{"formula": "(1 0 0) orthorhombic Cu2GeSe2Te surface", "sg": "No. 44", "case": "8.1 Å film", "xc": "SCAN+rVV10", "ionization energy [eV]": 5.0}
{"formula": "monoclinic RuSe2 (ruthenium diselenide)", "sg": "No. 12", "case": "2D form, 1 layer", "xc": "r2SCAN+D3(BJ)", "formation enthalpy [eV/atom]": -0.3}
{"formula": "trigonal AgScSe2", "sg": "No. 164", "xc": "r2SCAN-L", "calculated maximum gap around the Fermi energy [eV]": 0.898, "calculated ε(lowest unoccupied) − ε(highest occupied) [eV]": 0.898}
{"formula": "(0001) trigonal MoTa2Ti6 surface", "sg": "No. 147", "case": "5.6 Å film", "xc": "PET-OMat-S (machine-learned potential)", "specific surface energy [J/m^2]": 2.0}
{"formula": "(10-10) trigonal Al3RhRu2 surface", "sg": "No. 164", "case": "18.2 Å film", "xc": "DFT (PBEsol)", "specific surface energy [J/m^2]": 2.9}
{"formula": "(1 0 0) tetragonal MnPdLaGe2 surface", "sg": "No. 119", "case": "4.2 Å film", "xc": "SevenNet-l3i5 (machine-learned potential)", "specific surface energy [J/m^2]": 1.0}
{"formula": "monoclinic SiS2 (silicon disulfide)", "sg": "No. 14", "xc": "HSE06+D3(BJ)", "calculated energy band gap [eV]": 4.1}
{"formula": "(0 0 1) orthorhombic NiPt6Co5 surface", "sg": "No. 71", "case": "11.3 Å film", "xc": "DFT (r2SCAN)", "remark": "doubtful: it includes the strain energy of another functional's geometry", "specific surface energy [J/m^2]": 2.1}
{"formula": "tetragonal Au4MgBa2Si3", "sg": "No. 115", "case": "neutral nitrogen at an interstitial site, 40-atom cell", "xc": "r2SCAN+SOC", "D(E) averaged from about 0.4 eV below to about 0.4 eV above EF [states/eV per atom]": 0.360}
{"formula": "Ag2Al2SSe3", "sg": "C2", "xc": "PET-OMat-S (machine-learned potential)", "V/N [A^3/atom]": 24}
{"formula": "tetragonal SnSrBaGeN4", "sg": "No. 82", "xc": "AM05", "formation enthalpy [eV/atom]": -0.4}
{"formula": "tetragonal TiSr2O3F2", "sg": "No. 129", "xc": "SevenNet-l3i5 (machine-learned potential)", "remark": "without LO-TO splitting", "highest-frequency Γ mode without LO–TO splitting [cm-1]": 855}
{"formula": "K4As3PH4", "sg": "P1", "xc": "r2SCAN50", "calculated energy band gap [eV]": 4.5}
{"formula": "Cd3HgZn2Te6", "sg": "P3m1", "xc": "DFT (r2SCAN)", "calculated maximum gap around the Fermi energy [eV]": 0.676, "calculated ε(lowest unoccupied) − ε(highest occupied) [eV]": 0.676}
{"formula": "SrMgPt2Si2", "sg": "P-3m1", "case": "neutral Mg interstitial, 54-atom cell, from the pure elements", "xc": "DFT (PBEsol)", "defect formation enthalpy ΔHf [eV]": 1.9}
{"formula": "Zr8ZnN4", "sg": "P-1", "case": "neutral Zn interstitial, 26-atom cell, from the pure elements", "xc": "BLYP", "remark": "doubtful: it includes the strain energy of another functional's geometry", "defect formation enthalpy ΔHf [eV]": 1.8}
{"formula": "hexagonal VNb2TaN4", "sg": "No. 187", "case": "chromium-on-vanadium substitution, 1 in 4", "xc": "r2SCAN+rVV10", "substitution energy E_sub [eV]": 2.0}
{"formula": "tetragonal TlCs2Cl5", "sg": "No. 107", "case": "neutral chlorine-site vacancy (1-fold site), 32-atom cell, from the pure elements", "xc": "PET-OMat-S+D3(BJ) (machine-learned potential)", "defect formation enthalpy ΔHf [eV]": 1.9}
{"formula": "cubic Cu4AgDy", "sg": "No. 216", "case": "indium-on-silver substitution, 1 in 4", "xc": "DFT (PBEsol)", "remark": "doubtful: the cells may be in different spin or electronic states, so their differences needn't come from the stated change", "substitution energy E_sub [eV]": -0.8}
{"formula": "tetragonal Al2TaTi", "sg": "No. 123", "case": "zinc-on-aluminum substitution, 1 in 16", "xc": "DFT (r2SCAN)", "a-axis lattice constant [Å]": 3.974, "c-axis lattice parameter [Å]": 4.092, "doped-site bond distance d_avg, averaged over the 12 nearest neighbours [Å]": 2.839, "relative variation of the volume per atom [%]": -0.257}
{"formula": "(1 0 0) orthorhombic SnCs2BrI3 surface", "sg": "No. 71", "case": "8.6 Å film", "xc": "hybrid DFT (HSE06)", "⟨dNN⟩ [Å]": 3.269, "slab thickness between the outermost nuclei [Å]": 5.942, "shortest interatomic distance [Å]": 2.814}
{"formula": "monoclinic BiSbAs2", "sg": "No. 6", "xc": "DFT (r2SCAN)", "a-axis lattice constant [Å]": 4.477, "b-axis length [Å]": 4.121, "c-axis lattice parameter [Å]": 6.092}
{"formula": "cubic RuBa2H6", "sg": "No. 225", "case": "neutral ruthenium-site vacancy, 36-atom cell", "xc": "DFT (r2SCAN)", "mean radial shift ⟨Δr⟩ of the defect's first neighbours (negative if inward) [Å]": 0.434, "greatest distance moved by any host atom [Å]": 0.434}
{"formula": "ScAgP2Se6", "case": "Te substituting for Se in a sheet, 1 in 18", "xc": "DFT (LDA)", "calculated maximum gap around the Fermi energy [eV]": 1.531, "calculated ε(lowest unoccupied) − ε(highest occupied) [eV]": 1.531}
{"formula": "orthorhombic WTi5", "sg": "No. 65", "xc": "PET-MAD-S 1.6 (machine-learned potential)", "V/N [A^3/atom]": 17}
{"formula": "orthorhombic Sn2Zn2La3", "sg": "No. 71", "case": "neutral oxygen at an interstitial site, 35-atom cell, from the pure elements", "xc": "DFT (PBEsol)", "defect formation enthalpy ΔHf [eV]": -4.9}
{"formula": "trigonal MoHfGe", "sg": "No. 157", "xc": "DFT (PBEsol)", "D(E) averaged from about 0.4 eV below to about 0.4 eV above EF [states/eV per atom]": 0.871}
{"formula": "rhombohedral NbTi3N", "sg": "No. 166", "case": "tungsten-on-niobium substitution, 1 in 7", "xc": "MACE-MPA-0 (machine-learned potential)", "substitution energy E_sub [eV]": 0.2}
{"formula": "monoclinic AuScOSe", "sg": "No. 4", "case": "cadmium-on-gold substitution (6-fold site), 1 in 8", "xc": "DFT (PBEsol)", "remark": "doubtful", "substitution energy E_sub [eV]": -0.6}
{"formula": "(11-20) rhombohedral AuCa2O2Br surface", "sg": "No. 166", "case": "7.5 Å film", "xc": "WC", "remark": "doubtful: it includes the strain energy of another functional's geometry", "specific surface energy [J/m^2]": 0.8}
{"formula": "(0 1 0) monoclinic Al3Ga2As5 surface", "sg": "No. 8", "case": "6.0 Å film", "xc": "DFT (r2SCAN)", "ionization energy [eV]": 5.5}
{"formula": "orthorhombic AuYLaSi3", "sg": "No. 69", "case": "cadmium-on-gold substitution, 1 in 4", "xc": "vdW-DF-C09", "D(E) averaged from about 0.4 eV below to about 0.4 eV above EF [states/eV per atom]": 0.353}